First-principles data

Q: What does B3LYP-D4/C-PCM with no outer waters give for the aqueous species SbF(OH)3⁻ (seesaw, singlet)?
A: The internuclear distance of the Sb–F bond is 2.207 Å, the shortest bond distance r(Sb–OH) is 2.041 Å and the longest Sb–OH bond length is 2.099 Å.